First-principles data

A C atom (in CH3; bonded to 3 H, and to 3 Ru of the surface) of the adsorbed product of the step InMe3 → InMe2* + Me* on uncovered (0001) face of ruthenium (coverage 0.99 per nm²) was studied in RPBE ΔSCF on r2SCAN+rVV10 geometries (remark: not checked against measurements; the product may have lower forms), where its E_B(C 1s) + Φ(adsorbate-free surface) − E_B(C 1s, C bonded to 3 H and In in gas-phase InMe3) equals -0.28 eV.